Relaxed structures from a DFT study of the reaction ScCp3* → ScCp2* + (Cp)* on Al/Sc-terminated Al3Sc(111) precovered with 6.9 CH3 per nm²

They can include metastable forms and reference structures, such as a clean host or a free molecule. Learned potentials proposed many of the starting structures, and made any amorphous part.

A slab (Al84C14H42Sc28), relaxed in rev-vdW-DF2 with the first 56 atoms held:
168
Lattice="15.3199 0 0 -7.66 13.2674 0 0 0 27.5" pbc="T T F"
Sc 0 0 6
Al 7.66 0 6
Al 2.736 0.948 6
Al 10.396 0.948 6
Sc 5.471 1.895 6
Al 13.131 1.895 6
Al 0.547 2.843 6
Al 8.207 2.843 6
Al 3.283 3.791 6
Sc 10.943 3.791 6
Al -1.641 4.738 6
Al 6.019 4.738 6
Sc 1.094 5.686 6
Al 8.754 5.686 6
Al -3.83 6.634 6
Al 3.83 6.634 6
Al -1.094 7.581 6
Sc 6.566 7.581 6
Al 1.641 8.529 6
Al 9.301 8.529 6
Sc -3.283 9.477 6
Al 4.377 9.477 6
Al -0.547 10.424 6
Al 7.113 10.424 6
Al -5.471 11.372 6
Sc 2.189 11.372 6
Al -2.736 12.32 6
Al 4.924 12.32 6
Al 6.019 0.316 8.364
Al 13.678 0.316 8.364
Al 1.094 1.264 8.364
Sc 8.754 1.264 8.364
Al 3.83 2.211 8.364
Al 11.49 2.211 8.364
Sc -1.094 3.159 8.364
Al 6.566 3.159 8.364
Al 1.641 4.107 8.364
Al 9.301 4.107 8.364
Sc 4.377 5.054 8.364
Al 12.037 5.054 8.364
Al -0.547 6.002 8.364
Al 7.113 6.002 8.364
Al 2.189 6.95 8.364
Sc 9.848 6.95 8.364
Al -2.736 7.897 8.364
Al 4.924 7.897 8.364
Sc 0 8.845 8.364
Al 7.66 8.845 8.364
Al -4.924 9.793 8.364
Al 2.736 9.793 8.364
Al -2.189 10.74 8.364
Sc 5.471 10.74 8.364
Al 0.547 11.688 8.364
Al 8.207 11.688 8.364
Sc -4.377 12.636 8.364
Al 3.283 12.636 8.364
Sc 12.065 0.635 10.683
Al 7.102 1.577 10.717
Sc 2.192 2.515 10.728
Al 9.849 2.508 10.693
Al 12.577 3.473 10.667
Sc 7.664 4.396 10.718
Al 2.675 5.371 10.68
Al 10.388 5.368 10.697
Sc -2.174 6.305 10.727
Al 8.193 7.217 10.748
Al -1.669 9.16 10.746
Al 1.097 10.142 10.671
Al 4.401 0.649 10.756
Al -0.52 1.58 10.779
Al 4.919 3.519 10.761
Al -0.04 4.42 10.789
Al 5.452 6.323 10.765
Al 0.549 7.293 10.751
Al -4.39 8.208 10.79
Sc 3.268 8.215 10.829
Al 6.027 9.154 10.755
Sc 8.752 10.085 10.836
Al -3.803 11.053 10.791
Al 3.798 11.07 10.757
Sc -1.074 12.021 10.777
Al 6.562 12.024 10.772
Al -6.053 12.921 10.765
Al 1.642 13.012 10.79
Al 3.201 3.968 12.947
Al -0.445 10.341 12.923
Al 2.896 0.968 13.036
Al 13.098 2.059 12.963
Al 8.332 2.737 13.03
Sc 10.927 3.789 12.988
Al 11.418 6.492 12.968
Al 10.471 0.996 13.088
Sc 5.498 1.942 13.13
Al 0.6 2.789 13.138
Al 6.081 4.665 13.124
Sc 1.018 5.723 13.146
Al 3.93 6.566 13.134
Al -1.224 7.678 13.063
Al 4.25 9.645 13.084
Al 6.988 10.325 13.094
Sc 2.148 11.427 13.136
Al -5.51 11.5 13.128
Al 4.97 12.418 13.128
Sc 0.002 0.028 13.236
Al -1.663 4.736 13.24
Al 8.735 5.676 13.172
Sc 6.521 7.567 13.169
Al 9.362 8.407 13.195
Al 1.5 8.469 13.152
Sc -3.326 9.489 13.226
Al -2.679 12.274 13.187
Al 7.66 0.049 13.319
C 3.742 1.546 14.909
C 6.109 3.684 14.989
C 4.877 6.841 15.02
C 1.603 7.421 14.989
C -1.937 8.157 14.974
C 6.833 9.395 14.995
C 3.424 10.248 14.977
C 5.684 12.871 15.045
C 0.511 2.005 15.069
C -0.648 5.065 15.052
C 10.109 8.553 15.125
C -2.771 11.506 15.123
C -6.155 11.896 15.076
C 0.77 12.703 15.149
H 4.763 1.262 15.24
H 6.33 2.616 15.198
H 0.433 4.876 15.231
H 1.906 6.362 15.155
H 5.946 6.617 15.234
H 2.34 10.208 15.209
H 14.233 0.186 15.338
H 3.531 2.55 15.312
H 7.192 8.38 15.265
H -2.385 9.108 15.302
H 1.741 12.198 15.321
H 12.508 0.216 15.43
H 0.779 0.982 15.377
H 6.993 4.198 15.407
H -2.525 7.354 15.444
H 2.44 7.963 15.447
H -3.508 10.753 15.449
H 8.141 12.171 15.386
H 3.106 0.856 15.485
H 1.291 2.624 15.541
H 4.357 5.987 15.483
H 10.313 7.524 15.461
H -0.958 8.204 15.476
H -4.354 9.158 15.461
H 5.871 9.544 15.5
H 7.55 10.048 15.512
H -6.014 10.899 15.518
H 3.84 11.147 15.453
H -1.793 11.223 15.54
H 8.567 0.415 15.641
H -0.444 2.256 15.552
H 5.237 3.959 15.603
H -1.127 4.225 15.58
H -0.921 5.976 15.597
H 0.732 7.598 15.637
H 4.611 7.726 15.613
H 3.817 9.399 15.556
H 5.73 11.944 15.637
H -5.466 12.56 15.614
H 9.268 8.931 15.724
H 0.018 12.135 15.719
H -3.103 12.409 15.659
